Calculated properties

Q: What does DD-r2SCAN give for the Y_Si defect in β-silicon nitride (spin state with total moment 2 μB for defect charge +1 and 1 μB for defect charge 0) (remark: it has rearranged away from the named sites)?
A: The transition level above valence band (+1/0) is 0.85 eV and the transition level below conduction band (+1/0) is 6.10 eV.